Simulation summary

With r²SCAN-D4//ωB97X-D3(BJ), we obtain for the gas-phase dissociative electron attachment e⁻ + Rh(OMe)2 → Rh(OMe)⁻ + OCH3 (remark: not checked against measurements; a ground state's spin is unsure) a thermodynamic threshold (T = 0 K) of 2.13 eV.